{"formula": "the gas-phase reaction PCl2 → PCl + Cl", "xc": "PBE0-D3(BJ)", "d(P-Cl) to the leaving ligand in the reactant [Å]": 2.034, "total Wiberg-Mayer bond index to the leaving ligand": 1.05, "relaxed force constant of the dissociating bond [N/m]": 269, "Bader charge of the leaving ligand in the reactant [e]": -0.56, "non-ZPE-corrected dissociation energy to fragments in their unrelaxed geometries [kJ mol⁻¹]": 334}